DFT results

1. rhombohedral LiNiSn [#166], wavelength: 633, thickness: 10: PBEsol CIELAB chroma 9, solar absorptance of a flat surface 37 %, T_vis (daylight, 10 nm thick film) 34 %, hyperbolic bandwidth 0.00 eV, reflectance contrast between polarisations at 633 nm 14 points, average 400–700 nm optical absorption per particle volume for a small spherical nanoparticle in water 23.5 μm² per μm³